Crystal & System & Method & Remark & Result \\
\hline
regular Ge-Ge bond near the nitrided GeO$_{2}$/Ge(001) interface & 1.1 Å into the Ge from interface 2, total charge 0, reaction: among the atoms of Ge-Ge + HF, a step that breaks Ge-Ge and F-H and forms Ge-H, Ge-H and Ge-F & RPBE + transition-state theory with a kT/h prefactor & one path at one site in one model; a more direct path may be much lower; not checked against measurements & log10 of the zero-point-corrected forward rate per second (at 125 °C) -6.3; log10 of the zero-point-corrected forward rate per second (at 400 °C) 1.8; log10 of the zero-point-corrected reverse rate per second (at 125 °C) 1.3; log10 of the zero-point-corrected reverse rate per second (at 400 °C) 6.3 \\
V_O near the a-Al$_{2}$O$_{3}$/a-InGaZn$_{4}$O$_{7}$ interface & 1.4 Å into the amorphous InGaZn4O7 from interface 2, total charge +1, reaction: H in the O vacancy → the vacancy + H on a nearby anion & r2SCAN + transition-state theory with a kT/h prefactor & one path at one site in one model; not checked against measurements & log10 of the zero-point-corrected forward rate per second (at 125 °C) -7.7; log10 of the zero-point-corrected forward rate per second (at 400 °C) 0.9 \\
C dangling bond (backed by three Si) near the interface of nitrided SiO2 on 4H-SiC(11-20) & 0.7 Å into the 4H-SiC from interface 2, total charge 0, reaction: C• + H2 → C-H + H & r2SCAN + transition-state theory with a kT/h prefactor & one path at one site in one model; the same calculation in HSE06 missed its lab check & log10 of the zero-point-corrected forward rate per second (at 125 °C) 6.2; log10 of the zero-point-corrected forward rate per second (at 400 °C) 9.2; log10 of the zero-point-corrected reverse rate per second (at 125 °C) 8.4; log10 of the zero-point-corrected reverse rate per second (at 400 °C) 10.5 \\
dangling bond on a Ge atom back-bonded to two Ge and one Si, near the interface between SiO$_{2}$ and unstrained Si$_{0.25}$Ge$_{0.75}$(001) & 0.5 Å into the Si0.25Ge0.75 from interface 2, total charge +1, reaction: Ge-H + H on an anion → bare Ge + H2 & HISS + transition-state theory with a kT/h prefactor & one path at one site in one model; the same calculation in HSE06 missed its lab check & log10 of the zero-point-corrected forward rate per second (at 125 °C) 7.7; log10 of the zero-point-corrected forward rate per second (at 400 °C) 10.0; log10 of the zero-point-corrected reverse rate per second (at 125 °C) 9.3; log10 of the zero-point-corrected reverse rate per second (at 400 °C) 11.0 \\
O-vacancy defect near the interface of an amorphous SiO$_{2}$ film on amorphous InGaZnO$_{4}$ (model #2) & 5.3 Å into the amorphous SiO2 from interface 2, total charge 0, reaction: Si-Si + H2 → Si-H + H-Si & RPBE + transition-state theory with a kT/h prefactor & one path at one site in one model; may include a change elsewhere in the stack; not checked against measurements & log10 of the zero-point-corrected forward rate per second (at 125 °C) -7.8; log10 of the zero-point-corrected forward rate per second (at 400 °C) 0.9; log10 of the zero-point-corrected reverse rate per second (at 125 °C) -26.0; log10 of the zero-point-corrected reverse rate per second (at 400 °C) -9.9 \\
a Si dangling bond (backed by three O) near the interface of SiO2 on Si(001) (model 3) & 3.6 Å into the amorphous SiO2 from interface 2, total charge +1, reaction: Si-H + H on an anion → bare Si + H2 & HSE06 + transition-state theory with a kT/h prefactor & one path at one site in one model; this method missed its lab check & log10 of the zero-point-corrected forward rate per second (at 125 °C) 5.3; log10 of the zero-point-corrected forward rate per second (at 400 °C) 8.6; log10 of the zero-point-corrected reverse rate per second (at 125 °C) 8.6; log10 of the zero-point-corrected reverse rate per second (at 400 °C) 10.6 \\
V_O near the a-Al$_{2}$O$_{3}$/a-SiO$_{2}$ interface & 2.1 Å into the amorphous Al2O3 from interface 1, total charge +1, reaction: H in the O vacancy → the vacancy + H on a nearby anion & HSE06 + transition-state theory with a kT/h prefactor & one path at one site in one model; not checked against measurements & log10 of the zero-point-corrected forward rate per second (at 125 °C) -23.8; log10 of the zero-point-corrected forward rate per second (at 400 °C) -8.6 \\
SiO2 on Si0.75Ge0.25(110) strained to Si & Si dangling bond (backed by three Si, a centre of the Pb family) near the interface, 0.9 Å into the Si0.75Ge0.25 from interface 1, total charge +1, reaction: Si-H + H in a bond of the channel → bare Si + H2 & HSE06 + transition-state theory with a kT/h prefactor & one path at one site in one model; this method missed its lab check & log10 of the zero-point-corrected forward rate per second (at 125 °C) 2.1; log10 of the zero-point-corrected forward rate per second (at 400 °C) 6.7; log10 of the zero-point-corrected reverse rate per second (at 125 °C) 5.8; log10 of the zero-point-corrected reverse rate per second (at 400 °C) 8.9 \\
an O vacancy near the interface of amorphous HfO2 on amorphous InGa3Zn2O8 & 1.0 Å into the amorphous HfO2 from interface 1, total charge +1, reaction: H in the O vacancy → the vacancy + H on a nearby anion & r2SCAN + transition-state theory with a kT/h prefactor & one path at one site in one model; not checked against measurements & log10 of the zero-point-corrected forward rate per second (at 125 °C) -18.0; log10 of the zero-point-corrected forward rate per second (at 400 °C) -5.1 \\
a Si dangling bond (backed by two Ge and one O) near the interface of HfO2/SiO2 on Si0.75Ge0.25(001) strained to Si & 0.4 Å into the Si0.75Ge0.25 from interface 4, the lower (001) face of Si0.75Ge0.25 against SiO2, total charge 0, reaction: Si-H → bare Si + H on a nearby anion & HSE06 + transition-state theory with a kT/h prefactor & one path at one site in one model; this method missed its lab check & log10 of the zero-point-corrected forward rate per second (at 125 °C) -19.6; log10 of the zero-point-corrected forward rate per second (at 400 °C) -6.1 \\
near-interface N dangling bond back-bonded to two Si for Si$_{3}$N$_{4}$ on polar GaN faces & 2.4 Å into the amorphous Si3N4 from interface 2, the N face, (000-1), of GaN against Si3N4, total charge +1, reaction: N-H + H on an anion → bare N + H2 & r2SCAN + transition-state theory with a kT/h prefactor & one path at one site in one model; a lower spin state wasn't relaxed; not checked against measurements & log10 of the zero-point-corrected forward rate per second (at 125 °C) -30.6; log10 of the zero-point-corrected forward rate per second (at 400 °C) -12.6; log10 of the zero-point-corrected reverse rate per second (at 125 °C) -7.4; log10 of the zero-point-corrected reverse rate per second (at 400 °C) 1.1 \\
near-interface N dangling bond back-bonded to two Si for Si$_{3}$N$_{4}$ on polar Al$_{0.25}$Ga$_{0.75}$N faces & 3.3 Å into the amorphous Si3N4 from interface 1, the metal face, (0001), of Al0.25Ga0.75N against Si3N4, total charge 0, reaction: N-H + H′2 → N-H′ + HH′ & HISS + transition-state theory with a kT/h prefactor & one path at one site in one model; not checked against measurements & log10 of the zero-point-corrected forward rate per second (at 125 °C) -13.2; log10 of the zero-point-corrected forward rate per second (at 400 °C) -2.3; log10 of the zero-point-corrected reverse rate per second (at 125 °C) -13.2; log10 of the zero-point-corrected reverse rate per second (at 400 °C) -2.3 \\
regular O site near the interface between amorphous InGa$_{3}$Zn$_{2}$O$_{8}$ and amorphous Al$_{2}$O$_{3}$ on top of it & 1.2 Å into the amorphous Al2O3 from interface 2, total charge +1, reaction: O-H → H on another O, sought towards the channel's middle & r2SCAN + transition-state theory with a kT/h prefactor & one path at one site in one model; not checked against measurements & log10 of the zero-point-corrected forward rate per second (at 125 °C) 3.5; log10 of the zero-point-corrected forward rate per second (at 400 °C) 7.6 \\
•Si≡C3 defect near the Al$_{2}$O$_{3}$/4H-SiC(0001) interface & 0.8 Å into the 4H-SiC from interface 1, the Si face, (0001), of 4H-SiC against Al2O3, total charge 0, reaction: Si• + H2O → Si-OH + H & LC-ωPBE + transition-state theory with a kT/h prefactor & one path at one site in one model; an end point may not be fully relaxed; more than one step, with one saddle converged; not checked against measurements & log10 of the zero-point-corrected forward rate per second (at 125 °C) 4.8; log10 of the zero-point-corrected forward rate per second (at 400 °C) 8.4 \\
As dangling bond (backed by one Al, one Ga and one In) near the interface of Al$_{2}$O$_{3}$ on As-terminated In$_{0.5}$Ga$_{0.5}$As(001) & 1.1 Å into the In0.5Ga0.5As from interface 1, the upper As-terminated (001) face of In0.5Ga0.5As against Al2O3, total charge 0, reaction: As• + H2 → As-H + H & r2SCAN + transition-state theory with a kT/h prefactor & one path at one site in one model; the released atom ends up bonded, not free; not checked against measurements & log10 of the zero-point-corrected forward rate per second (at 125 °C) 6.1; log10 of the zero-point-corrected forward rate per second (at 400 °C) 9.1; log10 of the zero-point-corrected reverse rate per second (at 125 °C) 1.9; log10 of the zero-point-corrected reverse rate per second (at 400 °C) 6.6 \\
near-interface regular Si-Si bond in Si$_{4}$O$_{5}$N$_{2}$ on Si(001) & 0.1 Å into the amorphous Si4O5N2 from interface 2, total charge 0, reaction: Si-Si + H2 → Si-H + H-Si & HSE06 + transition-state theory with a kT/h prefactor & one path at one site in one model; more than one step, with one saddle converged; not checked against measurements & log10 of the zero-point-corrected forward rate per second (at 125 °C) -13.3; log10 of the zero-point-corrected forward rate per second (at 400 °C) -2.3; log10 of the zero-point-corrected reverse rate per second (at 125 °C) 1.7; log10 of the zero-point-corrected reverse rate per second (at 400 °C) 6.5 \\
oxygen vacancy near the Al$_{2}$O$_{3}$/GaN(0001) interface & 1.1 Å into the amorphous Al2O3 from interface 1, the Ga face, (0001), of GaN against Al2O3, total charge 0, reaction: the O vacancy + H2 → 2 H on its cations & r2SCAN+rVV10 + transition-state theory with a kT/h prefactor & one path at one site in one model; not checked against measurements & log10 of the zero-point-corrected forward rate per second (at 125 °C) 7.9; log10 of the zero-point-corrected forward rate per second (at 400 °C) 10.2; log10 of the zero-point-corrected reverse rate per second (at 125 °C) -9.6; log10 of the zero-point-corrected reverse rate per second (at 400 °C) -0.1 \\
V_O near the a-HfO$_{2}$/a-InGaZnO$_{4}$ interface & 6.7 Å into the amorphous InGaZnO4 from interface 2, total charge 0, reaction: the O vacancy + H2 → 2 H on its cations & HSE06 + transition-state theory with a kT/h prefactor & one path at one site in one model; may include a change elsewhere in the stack; the reactants have a lower arrangement; not checked against measurements & log10 of the zero-point-corrected forward rate per second (at 125 °C) 4.1; log10 of the zero-point-corrected forward rate per second (at 400 °C) 7.9 \\
regular O site near the interface between amorphous In$_{3}$GaZn$_{2}$O$_{8}$ and amorphous HfO$_{2}$ on top of it & 5.5 Å into the amorphous HfO2 from interface 1, total charge +1, reaction: O-H → H on another O, sought towards the channel's middle & r2SCAN + transition-state theory with a kT/h prefactor & one path at one site in one model; may include a change elsewhere in the stack; not checked against measurements & log10 of the zero-point-corrected forward rate per second (at 125 °C) 11.0; log10 of the zero-point-corrected forward rate per second (at 400 °C) 12.0 \\
Si dangling bond (two Si and one O back bonds) near the interface of HfO$_{2}$ on Si(001) with a SiO$_{2}$ interlayer & 0.6 Å into the Si from interface 1, the upper (001) face of Si against SiO2, total charge +1, reaction: Si-H + H in a bond of the channel → bare Si + H2 & HSE06 + transition-state theory with a kT/h prefactor & one path at one site in one model; the reactants have a lower arrangement; this method missed its lab check & log10 of the zero-point-corrected forward rate per second (at 125 °C) 2.7; log10 of the zero-point-corrected forward rate per second (at 400 °C) 7.1 \\
near-interface O vacancy in HfO$_{2}$/Si(001) & 0.3 Å into the amorphous HfO2 from interface 1, the upper (001) face of Si against HfO2, total charge 0, reaction: among the atoms of the O vacancy + H2, a step that breaks Si-H, Si-H and O-Hf and forms Si-H and Si-H & r2SCAN + transition-state theory with a kT/h prefactor & one path at one site in one model; a more direct path may be much lower; not checked against measurements & log10 of the zero-point-corrected forward rate per second (at 125 °C) -0.4; log10 of the zero-point-corrected forward rate per second (at 400 °C) 5.3; log10 of the zero-point-corrected reverse rate per second (at 125 °C) 3.3; log10 of the zero-point-corrected reverse rate per second (at 400 °C) 7.4 \\
an O vacancy near the interface of amorphous Al2O3 on amorphous InGaZnO4 & 5.1 Å into the amorphous Al2O3 from interface 1, total charge +1, reaction: H in the O vacancy → the vacancy + H on a nearby anion & HISS + transition-state theory with a kT/h prefactor & one path at one site in one model; not checked against measurements & log10 of the zero-point-corrected forward rate per second (at 125 °C) -18.9; log10 of the zero-point-corrected forward rate per second (at 400 °C) -5.7; log10 of the zero-point-corrected reverse rate per second (at 125 °C) 5.7; log10 of the zero-point-corrected reverse rate per second (at 400 °C) 8.9 \\
V_O near the a-HfO$_{2}$/a-InGaZn$_{4}$O$_{7}$ interface & 2.9 Å into the amorphous InGaZn4O7 from interface 2, total charge +1, reaction: H in the O vacancy → the vacancy + H on a nearby anion & r2SCAN + transition-state theory with a kT/h prefactor & one path at one site in one model; an end point may not be fully relaxed; may include a change elsewhere in the stack; more than one step, with one saddle converged; not checked against measurements & log10 of the zero-point-corrected forward rate per second (at 125 °C) 2.0; log10 of the zero-point-corrected forward rate per second (at 400 °C) 6.7; log10 of the zero-point-corrected reverse rate per second (at 125 °C) 6.9; log10 of the zero-point-corrected reverse rate per second (at 400 °C) 9.6 \\
oxygen vacancy (V_O) in the vicinity of the β-Ga$_{2}$O$_{3}$($\bar{2}$01)/amorphous Al$_{2}$O$_{3}$ interface & 1.1 Å into the β-Ga2O3 from interface 1, total charge +1, reaction: H in the O vacancy → the vacancy + H on a nearby anion & HISS + transition-state theory with a kT/h prefactor & one path at one site in one model; not checked against measurements & log10 of the zero-point-corrected forward rate per second (at 125 °C) -8.5; log10 of the zero-point-corrected forward rate per second (at 400 °C) 0.4 \\